First-principles data

Task: estimate the r2SCAN+D3(BJ) result for BiSbTe3 (R3m) (remark: doubtful: it includes the strain energy of another functional's geometry).
Answer: energy of formation -0.19 eV per atom